formula; symmetry; functional; remark; energy relative to the composition-weighted average of CuPN2 and CuPAs2 in their I-42d forms [meV atom⁻¹]
Cu4P4As3N5; P1, No. 1; HSE; doubtful: it includes the strain energy of another functional's geometry; 200.2